With r²SCAN+rVV10, we obtain for Mo2WNbSe8 [P3m1, no. 156] (pressure: 6 GPa) (remark: doubtful) a DOS within ~0.4 eV of EF of 0.201 states/eV per atom.
With r2SCAN, we obtain for MoWSe6 [P4/mmm, no. 123] a ΔHf of 0.2 eV/atom.
With PBEsol, we obtain for CaFBr [P4/nmm, no. 129] (lattice fixed to that of CaFCl) a frequency of the lowest Γ-point optical mode (negative values denote imaginary frequencies) of 130.6 cm^-1, a one-third of the trace of the high-frequency dielectric tensor of 3.754, a polarization-averaged long-wavelength refractive index of 1.938 and a signed birefringence (nε − nω) of -0.071.
Calculations on gamma′-Co3Nb (pressure: 7.5 GPa) with PBEsol yield a c44 of 196.8 GPa, a ν (Hill average) of 0.275, an aggregate compressional wave velocity VP of 7.139 km s⁻¹, a transverse acoustic velocity vT in polycrystalline form of 3.980 km s⁻¹ and an elastic-constant Debye temperature TD of 588.6 K.